HISS predicts that tetragonal AgZrHf2N (space group No. 123) has a density of states N(E) averaged over approximately E_F ± 0.2 eV of 0.325 states/eV per atom.
rev-vdW-DF2 predicts that tetragonal SnPd5Se2 (space group No. 139) ((001) biaxial strain, ε = -1.5%) has a density of states N(E) averaged over approximately E_F ± 0.2 eV of 0.358 states/eV per atom.
HSE06 predicts that trigonal Sc2YS3 (space group No. 164) has a density of states N(E) averaged over approximately E_F ± 0.2 eV of 0.429 states/eV per atom, a G_Hill of 54.02 GPa, an aggregate Young's modulus Y (VRH) of 138.5 GPa, a c11 of 173.7 GPa, a c12 of 57.70 GPa and a c13 of 86.44 GPa.
rSCAN gives tetragonal Pt2Mo5W (space group No. 115) (remark: doubtful) a density of states N(E) averaged over approximately E_F ± 0.2 eV of 1.008 states/eV per atom.